DFT results

| crystal | symmetry | case | functional | remark | result |
|---|---|---|---|---|---|
| Ge3C | P2/m | biaxial ε∥ = +2.4%, (001) plane | PBE | - | mean atomic volume 18.9 A^3/atom |
| SnSiC2 | P-4m2 | -1.5% biaxial strain in the (110) plane | PBE+D3 | doubtful | strain energy 5.878 meV atom⁻¹; mean in-plane stress σ∥ (positive = tensile) -4.929 GPa |
| CsLuSeTe | Pmm2 | - | PBE0 | - | theoretical Eg^dir 2.999 eV |
| Cr3SiO8 | Pmmm | uniaxial strain ε = +2.4% along [001] | PBEsol | - | net magnetic moment μ 0.50 Bohr magnetons per atom |